Crystal	Symmetry	Theory	Remark	r2SCAN final-state (FS) energy of CH4 split into neighbouring adsorbates [eV]
Cu2MgGeTe4(102)	I-42m, tetragonal	r²SCAN	on (102), C next to Ge, H to Te	0.29